* diffusion of the pair of substitutional Cu and a vacancy on Ni sites along the Σ9 (221)[1-10] symmetric tilt grain boundary in CsCl-type NiAl: GGA-PBEsol (remark: not checked against measurements; a path might leave an antisite behind; a lower path may exist) migration barrier (along [11-4]) 2.72 eV, migration barrier in the easiest direction minus the bulk's -0.57 eV, migration barrier in the easiest direction minus the bulk's, plus the segregation energy -1.13 eV